Simulation summary

Within DFT-r2SCAN, an In atom (bonded to 5 O; 3.40 Å from the defect) at an O vacancy holding two H (charge +2; as one H on metal and a hydroxyl; the missing O was bonded to 3 In and 1 Ga; nearest metals In at 2.1 Å, Ga at 2.2 Å, In at 2.2 Å, In at 2.5 Å and In at 3.4 Å) in amorphous In-Ga mixed oxide with a molar In-to-Ga ratio of 3:1 (remark: not checked against measurements; a learned potential made the glass; without the cell's charged background, about 0.2 eV higher per unit of positive charge; with the core hole its sign may differ) is found to have an In 1s binding energy shift without final-state effects, relative to the In average in the defect-free film of 0.09 eV and an initial-state In 1s core-level binding energy shift relative to the same atom in the defect-free structure of 0.11 eV. Within DFT-r2SCAN, an In atom (neighbours O at 2.12, 2.14, 2.14, 2.16, 2.22 and 2.43 Å; nearest metal Ga at 3.09 Å; 3.91 Å from the defect) at interstitial H (charge +1; as a hydroxyl; nearest metals Ga at 2.5 Å, Ga at 2.6 Å, In at 2.8 Å, Ga at 2.8 Å and Ga at 2.8 Å) in amorphous In-Ga mixed oxide with a molar In-to-Ga ratio of 1:5 (remark: not checked against measurements; a learned potential made the glass; includes a lasting rearrangement of the glass; without the cell's charged background, about 0.2 eV higher per unit of positive charge; with the core hole its sign may differ) is found to have an In 1s binding energy shift without final-state effects, relative to the In average in the defect-free film of -0.39 eV and an initial-state In 1s core-level binding energy shift relative to the same atom in the defect-free structure of 0.18 eV. Within DFT-r2SCAN, an In atom (bonded to 4 O; to 5 O without the defect; 3.34 Å from the defect) at an O vacancy (charge +2; the missing O was bonded to 2 In and 1 Zn; nearest metals In at 2.4 Å, Zn at 2.5 Å, In at 2.6 Å, In at 3.3 Å and In at 3.6 Å) in amorphous InGaZnO_x (In/Ga/Zn molar ratio 10/1/1) (remark: not checked against measurements; a learned potential made the glass; the structure isn't a minimum in HSE06; includes a lasting rearrangement of the glass; without the cell's charged background, about 0.2 eV higher per unit of positive charge; with the core hole its sign may differ) is found to have an In 1s binding energy shift without final-state effects, relative to the In average in the defect-free film of 0.54 eV and an initial-state In 1s core-level binding energy shift relative to the same atom in the defect-free structure of -0.12 eV. Within DFT-r2SCAN, an In atom (bonded to 5 O; 3.48 Å from the defect) at an O vacancy with one H 2.8 Å away (charge -1; as H on metal; the missing O was bonded to 4 In; the metals nearest to the vacant site are In at 1.8 Å, In at 2.1 Å, In at 2.1 Å, In at 2.6 Å and In at 3.7 Å) in amorphous In2O3 (a-In2O3) (remark: not checked against measurements; a learned potential made the glass; it may ionize in a larger cell; metals trap two of the electrons, and in HSE06 such forms are almost never as stable as charge +1; without the cell's charged background, about 0.2 eV higher per unit of positive charge; with the core hole its sign may differ) is found to have an In 1s binding energy shift without final-state effects, relative to the In average in the defect-free film of -0.12 eV and an initial-state In 1s core-level binding energy shift relative to the same atom in the defect-free structure of -0.04 eV.